Simulation summary

According to r2SCAN+rVV10, the reaction Si-O + NH3 → Si-NH2 + H-O of one molecule with one Si-O bond in densified a-SiO2 (at the activated complex for one 1.63 Å bond taken because it yields a low product, the attacked Si being bonded to 4 O and the leaving O to 2 Si at an angle of 138° to that bond) (remark: the glass is a bond-switching model) has a Bader atomic charge Q of the attacked silicon centre of 3.23 e, an AIM charge on the departing oxygen atom of -1.54 e, a net atomic charge of the molecule's N from Bader analysis of -1.54 e and a QTAIM charge of the transferred H atom of 0.52 e.
According to ωB97M-V/SMD//B3LYP-D4, the aqueous cleavage of the Si-O bond of SiF3-OSiH3 (a cluster model of SiO2) by acid hydrolysis with H3O⁺ (1 further explicit water, etchant at 1 mol/L, associative path) (remark: this method missed its lab check; the change with temperature is unreliable; with so few waters the barrier may be far off) has a largest free energy barrier at 80 °C measured from the reactants or any preceding minimum of 115.7 kJ mol⁻¹, a log10 k (Eyring, per bond, k in s⁻¹, 80 °C, 1 M etchant) of -4.2, a largest free energy barrier at 160 °C measured from the reactants or any preceding minimum of 130.1 kJ mol⁻¹ and a log10 k (Eyring, per bond, k in s⁻¹, 160 °C, 1 M etchant) of -2.7.
According to rev-vdW-DF2//r2SCAN+rVV10, the etch step (*C)3Si• + FNO(g) → (*C)3SiF + NO(g) (the dangling bond taking F from FNO) on H-terminated 4H-SiC(0001) (one H per surface Si atom) (lateral cell size: 0.98 nm²) (remark: r2SCAN+rVV10 missed its lab check on barriers; no saddle was found; on the hexagonally stacked one of this polytype's two terraces; semilocal DFT tends to lower or remove radicals' barriers) has an overall energy barrier (largest increase from any state to a subsequent one, including desorption) of 0.10 eV.
According to r2SCAN+rVV10, a neutral S atom on Si's site in Cl-covered Si(110) (1.25 nm² cell) (remark: this method missed its lab check; includes a rearrangement of the surface; includes the strain of a crowded layer) has a subsurface segregation energy from layer 6 to layer 2, negative if favored of -0.12 eV, a ΔE(6→4), negative when favorable of -0.02 eV and a surface segregation energy, layer 6 to layer 1, with the Cl on the top-layer site desorbed as ½ Cl2 (negative if favorable) of -0.28 eV.
According to LAK on r2SCAN geometries, an O atom (neighbours Ga at 1.86 Å (which has 4 O), Zn at 1.92 Å (4 O), In at 2.15 Å (5 O); 2.91 Å from the defect) at an O vacancy (charge 0; the missing O was bonded to 3 In; nearest metals In at 1.7 Å, In at 2.0 Å, In at 2.3 Å, Ga at 3.0 Å and Ga at 3.5 Å) in amorphous phase of In-Ga-Zn-O with 3:2:1 cation stoichiometry (remark: such values missed their lab check; a learned potential made the glass) has an oxygen-17 quadrupolar coupling C_Q of 4.86 MHz and a η (EFG) of 0.34.
At the r2SCAN+rVV10 level, the band of the bend of OH bonded to two Zr (the highest in wavenumber of 4 such; one mode per cell) at the reacting site after the step O-H* + HfCl4 → O-HfCl3* + HCl on hydroxylated monoclinic ZrO2(001) slab carrying 7.5 bridging OH groups per square nanometer (slab model with a cell area of 1.1 nm²) (remark: not checked against measurements; the product may have lower forms) shows an infrared intensity I⊥ (per cell, field perpendicular to the surface plane) of 0.5 km/mol.
According to r2SCAN on HSE06 geometries, Fe on Ga's site next to Si on Ga's site in beta-Ga2O3 in C2/m (charge +1, spin 5/2, on the Ga site with 4 O at a mean 1.84 Å and the Ga site with 6 O at a mean 2.00 Å, about Cs symmetry, nucleus: O with 1 Si at 1.65 Å and 1 Fe at 2.10 Å, 2.1 Å from the atom with the most spin) has a ¹⁷O nuclear quadrupole coupling e²Qq/h of -3.34 MHz and an atomic spin population (Voronoi partitioning) of 0.073 electrons.
At the DD-RSH-CAM level, the Ru_W defect in WO3 (tungstic oxide) in P21/c (remark: less sure for a partly filled d or f shell; a charge may not be stable) shows an E(2+/1+) - E_VBM of 0.04 eV.
At the HISS level, interstitial O near the interface of SiO2 on the polar faces of Al0.25Ga0.75N (0.3 Å into the amorphous SiO2 from interface 2, the N face, (000-1), of Al0.25Ga0.75N against SiO2, bonded to 1 Ga + 1 O + 1 Si at charge +2, bonded to 1 Ga + 1 Si at charge -2) (remark: one site in one model; the defect moves or rebonds away from this site; the same calculation in HSE06 missed its lab check) shows a U_eff (q = +1) of 0.22 eV.
At the rev-vdW-DF2 level, upward diffusion of subsurface chlorine at the Si/Ti-terminated (0001) facet of Ti5Si3 (2.1 chlorine atoms per square nanometer, reaching the best surface site from the best buried site no deeper than 2.15 Å) (remark: not checked against measurements; run without spin, though it may be magnetic) shows an overall energy barrier without zero-point correction of 1.84 eV, a zero-point energy correction to the barrier of -0.01 eV and an attempt frequency at 300 °C of 4.7e+12 s⁻¹.
At the r2SCAN level, cleavage along a (111) plane doped with B at Si sites in CoSi2 (cobalt disilicide) in Fm-3m (fluorite-type structure, 2.05 B per nm² (1 per 4 primitive surface cells), charge-neutral cell, cleaved between atomic planes 1.53 Å apart, Si-terminated on both sides, B on the relaxed surface after cleavage) shows a q_Bader(B) of -0.40 e, a minimum B-Co distance of 2.092 Å and a z(B) − z(topmost host atom) of -0.56 Å.
According to r2SCAN+rVV10, an unsupported (101) nanosheet comprising 6 cationic layers of t-Hf0.5Zr0.5O2 (P42/nmc) (Miller indices referred to a 3.6 × 3.6 × 5.2 Å cell, Hf and Zr alternating plane by plane, unpassivated, 2 Lu on Hf sites and 1 O vacancy per 45 Å² surface cell, dopants in the central layers) (remark: not checked against measurements; the doped film is only metastable) has an average bond-vector change from doping in the 1-from-surface cation layer, both-face mean of 0.19 Å, an average bond-vector change from doping in the 2-from-surface cation layer, both-face mean of 0.27 Å and an average bond-vector change from doping in the 3-from-surface cation layer, both-face mean of 0.21 Å.